DFT results

crystal & space group & measured & theory & result \\
\hline
Y$_2$RhSi$_2$ & C2/m, no. 12 & - & r²SCAN & atomic volume 19.6 Å^3/atom \\
MgO & Fm-3m & formation enthalpy -601.7 kJ/mol (298 K, coarse-crystalline), cohesive energy 5.14 eV per atom & the RPA on formation and cohesion (on r2SCAN's orbitals) & E$_f$ (RPA) -3.07 eV atom⁻¹; atomisation energy per atom within the random phase approximation (RPA) 4.98 eV atom⁻¹ \\